{"formula": "orthorhombic gadolinium(III) fluoride (0 1 0)", "case": "d_slab = 10.4 Å", "xc": "HSEsol", "magnetic moment [μB/atom]": 1.75}
{"formula": "HfVO4", "case": "(001) film, about 10 Å thick ({110} on the underlying tetragonal axes), with S for the outermost O", "xc": "DFT-PBEsol", "remark": "doubtful: the k-mesh, or the interpolation on it, may be too coarse", "magnetic moment [μB/atom]": 0.22}
{"formula": "Mn4AlSnC2 (11-20)", "sg": "No. 187", "case": "d_slab = 4.4 Å", "xc": "DFT-PBEsol", "remark": "not the ground state", "magnetic moment [μB/atom]": 1.04}
{"formula": "IrNi5 (0 1 0)", "sg": "No. 38", "case": "d_slab = 6.4 Å", "xc": "DFT-HSE06", "magnetic moment [μB/atom]": 0.95}